monoclinic Ni$_{3}$Te$_{2}$(010) (P2$_{1}$/m, monoclinic), 3.7 Å film | r²SCAN (remark: doubtful: it includes the strain energy of another functional's geometry) | surface formation energy: 0.78 J/m2
rhombohedral RbO$_{3}$Cl(11$\bar{2}$0) (R3m, rhombohedral), 12.1 Å film | PBE+D3(BJ) (remark: doubtful: it includes the strain energy of another functional's geometry) | surface formation energy: 0.21 J/m2
TaNbN (P3m1), (11-20) surface, 6.2 Å film | GGA-PBEsol | surface formation energy: 2.99 J/m2
trigonal ordered Ga$_{0.5}$Al$_{0.5}$P(11$\bar{2}$0) (P3m1, trigonal), 3.8 Å film | PBE+D3(BJ) (remark: doubtful: it includes the strain energy of another functional's geometry) | surface formation energy: 0.91 J/m2